DFT results

With r²SCAN, we obtain for Re8BC (space group P-6m2) a mass per unit volume of 19.41 g/cm^3, an E_compound − E_competing phases of 38 meV/atom, a cohesion energy of 7.49 eV per atom and a DOS(EF) of 0.60 per eV per atom.
With r²SCAN, we obtain for HgGeF6 (space group P-1) a mass per unit volume of 6.65 g/cm^3, an E_compound − E_competing phases of 28 meV/atom and a cohesion energy of 3.45 eV per atom.
Calculations on NaCl-type NaH with r2SCAN+rVV10 yield a mass per unit volume of 1.46 g/cm^3, an E_compound − E_competing phases of -298 meV/atom and a cohesion energy of 2.03 eV per atom. Measurements on it find a density of 1.36 g/cm³ (rock salt, X-ray density) and a cohesive energy of 91.7 kcal/mol (atomization energy per formula unit).
With r2SCAN+rVV10, we obtain for Bi2SnTe4 (space group R-3m) a mass per unit volume of 7.30 g/cm^3, an E_compound − E_competing phases of -4 meV/atom and a cohesion energy of 2.91 eV per atom. In the lab, Bi2SnTe4 (R-3m) shows a density of 7.49 g/cm³ (trigonal, calculated from lattice parameters).
Calculations on NaYAg3Sc3Se8 (space group R-3m) with r²SCAN yield a mass per unit volume of 5.50 g/cm^3, an E_compound − E_competing phases of 40 meV/atom and a cohesion energy of 4.30 eV per atom.
Calculations on Cu5O6 (space group P2/m) with r2SCAN+U yield a mass per unit volume of 4.00 g/cm^3 and an E_compound − E_competing phases of 192 meV/atom.
Calculations on HfWCo2Si2 (space group P-4m2) with r²SCAN yield a mass per unit volume of 10.08 g/cm^3, an E_compound − E_competing phases of 91 meV/atom and a cohesion energy of 6.02 eV per atom.
With r²SCAN, we obtain for ScZrTc4 (space group P63mc) a mass per unit volume of 8.65 g/cm^3, an E_compound − E_competing phases of -3 meV/atom, a cohesion energy of 6.14 eV per atom and a DOS(EF) of 0.97 per eV per atom.
With r2SCAN+rVV10, we obtain for CuHgZnAlS4 (space group I-4) a mass per unit volume of 5.00 g/cm^3, an E_compound − E_competing phases of 20 meV/atom and a cohesion energy of 3.58 eV per atom.
Calculations on Ga2OF4 (space group P-1) with r²SCAN yield a mass per unit volume of 5.13 g/cm^3, an E_compound − E_competing phases of 35 meV/atom and a cohesion energy of 4.39 eV per atom.
Calculations on Er3BiMgSe3 (space group Pm-3m) with r2SCAN+rVV10 yield a mass per unit volume of 8.15 g/cm^3, an E_compound − E_competing phases of 150 meV/atom and a DOS(EF) of 0.34 per eV per atom.
With r²SCAN, we obtain for D03 Ta3W a mass per unit volume of 17.36 g/cm^3, an E_compound − E_competing phases of 24 meV/atom, a cohesion energy of 8.00 eV per atom and a DOS(EF) of 0.98 per eV per atom.
With r²SCAN, we obtain for CuAl2Si2As5 (space group P1) a mass per unit volume of 4.25 g/cm^3, an E_compound − E_competing phases of 12 meV/atom and a cohesion energy of 3.78 eV per atom.
Calculations on Rh3IrO6 (space group R3) with r²SCAN yield a mass per unit volume of 9.27 g/cm^3, an E_compound − E_competing phases of 92 meV/atom and a cohesion energy of 4.85 eV per atom.
Calculations on BaSr3In6Ga2Ge15 (space group R3) with r²SCAN yield a mass per unit volume of 5.52 g/cm^3, an E_compound − E_competing phases of 36 meV/atom and a cohesion energy of 3.46 eV per atom.
With r²SCAN, we obtain for CuGaAl4Se8 (space group P-42m) a mass per unit volume of 4.35 g/cm^3, an E_compound − E_competing phases of 9 meV/atom and a cohesion energy of 3.83 eV per atom.
Calculations on Cs4CdTe3 (space group P213) with r2SCAN+rVV10 yield a mass per unit volume of 4.41 g/cm^3, an E_compound − E_competing phases of 48 meV/atom and a cohesion energy of 2.61 eV per atom.
Calculations on Ga2BiSb2 (space group Cmc21) with BEEF-vdW yield a mass per unit volume of 5.89 g/cm^3 and an E_compound − E_competing phases of 38 meV/atom.
With r2SCAN+rVV10, we obtain for CuGa3As2Te2 (space group P-4m2) a mass per unit volume of 5.71 g/cm^3, an E_compound − E_competing phases of 16 meV/atom and a cohesion energy of 3.41 eV per atom.
With r²SCAN, we obtain for Se3S (space group P3121) a mass per unit volume of 3.86 g/cm^3, an E_compound − E_competing phases of 28 meV/atom and a cohesion energy of 2.61 eV per atom.
With optB86b-vdW, we obtain for Y2Te3 (space group P42/mmc) a mass per unit volume of 6.06 g/cm^3, an E_compound − E_competing phases of 59 meV/atom and a DOS(EF) of 0.11 per eV per atom.
With r²SCAN, we obtain for AgSi2BP4 (space group I-42m) a mass per unit volume of 3.65 g/cm^3, an E_compound − E_competing phases of 73 meV/atom and a cohesion energy of 4.16 eV per atom.
Calculations on CoSO4 (space group Cmcm) with r2SCAN+U yield a mass per unit volume of 3.84 g/cm^3. Experimentally, it has a density of 3.87 g/cm³ (low-temperature orthorhombic, NiSO4 type, powder, 298 K).
Calculations on ScHf2TaC4 (space group R-3m) with r²SCAN yield a mass per unit volume of 10.76 g/cm^3, an E_compound − E_competing phases of 73 meV/atom, a cohesion energy of 7.78 eV per atom and a DOS(EF) of 0.15 per eV per atom.
With r²SCAN, we obtain for α-ThSi2 a mass per unit volume of 7.77 g/cm^3, an E_compound − E_competing phases of 14 meV/atom, a cohesion energy of 5.71 eV per atom and a DOS(EF) of 0.68 per eV per atom. In the lab, it shows a density of 7.96 g/cm³ (α).
With r2SCAN+rVV10, we obtain for SbTe (space group Fm-3m) a mass per unit volume of 6.73 g/cm^3, an E_compound − E_competing phases of 139 meV/atom, a cohesion energy of 2.62 eV per atom and a DOS(EF) of 0.59 per eV per atom.
Calculations on Ba8Bi3C6H6Te3I4F15 (space group P3) with rev-vdW-DF2 yield a mass per unit volume of 5.28 g/cm^3 and an E_compound − E_competing phases of 30 meV/atom.
With r2SCAN+rVV10, we obtain for RbTl2LaS3 (space group P21/m) a mass per unit volume of 5.34 g/cm^3 and a cohesion energy of 4.11 eV per atom.
Calculations on BiAl4Sn3P4S20Br (space group P1) with r2SCAN+rVV10 yield a mass per unit volume of 2.95 g/cm^3, an E_compound − E_competing phases of 62 meV/atom and a cohesion energy of 3.79 eV per atom.
With r²SCAN, we obtain for La2AgSi3 (space group P-6m2) a mass per unit volume of 5.71 g/cm^3, a cohesion energy of 4.78 eV per atom and a DOS(EF) of 0.523 per eV per atom.
With r²SCAN, we obtain for LaY2Ta3O12 (space group C2/c) a mass per unit volume of 7.58 g/cm^3, an E_compound − E_competing phases of 15 meV/atom and a cohesion energy of 7.43 eV per atom.
With r²SCAN, we obtain for Li2SrPbV2O8 (space group Pc) a mass per unit volume of 4.53 g/cm^3 and a cohesion energy of 5.41 eV per atom.